Simulation summary

Task: estimate the PBE+U result for KRb₃Ni₂O₄ (space group Amm2, no. 38) (remark: doubtful: it includes the strain energy of another functional's geometry).
Answer: energy of mixing from Rb2NiO2 and K2NiO2 in the I4/mmm structure 5.212 meV/atom